{"formula": "tetragonal W8CoCuSi2", "sg": "P422", "xc": "SevenNet-0 (machine-learned potential)", "volume [Å³/atom]": 14}
{"formula": "In4Ga4As7Sb", "sg": "Amm2", "case": "-2.4% uniaxial strain along [100]", "xc": "PET-OMat-S (machine-learned potential)", "volume [Å³/atom]": 27}